Calculated properties

strontium iron oxide (Sr3Fe2O7) (I4/mmm), H at the O position (H_O) (site 1 of 3), 1 in every 28 substituted / DFT-PBEsol / substitution energy: 2.31 eV
Sn5Ge7 (P3), B substituting for Ge (next to 4 Sn), 1 in 21 / vdW-DF2 (remark: doubtful: it includes the strain energy of another functional's geometry) / substitution energy: 1.04 eV
α-Ti3C2Si, Zn at the Ti position (Zn_Ti) (6-fold site), 1 in every 24 substituted / PET-OMAD-S (machine-learned potential) / substitution energy: 5.25 eV
Au, substitutional Ir (Ir_Au), 1 in every 27 substituted / DFT (r2SCAN) (remark: doubtful) / substitution energy: 1.21 eV
sodium gold lead telluride (NaAuPbTe2) (P-1), Sc at the Pb position (Sc_Pb), 1 in every 6 substituted / SevenNet-l3i5 (machine-learned potential) / substitution energy: -1.76 eV
Zn3Se2Te (P3m1), Br at the Se position (Br_Se) (site 1 of 2), 1 in every 8 substituted / DFT (r2SCAN) / substitution energy: 1.48 eV
CuSnBi intermetallic (F-43m), In at the Sn position (In_Sn), 1 in every 8 substituted / DFT-PBEsol (remark: doubtful) / substitution energy: -0.21 eV
ScZr3Pd12 (P4/mmm), In substituting for Pd (site 4 of 5), 1 in 24 / r2SCAN+rVV10 / substitution energy: 1.72 eV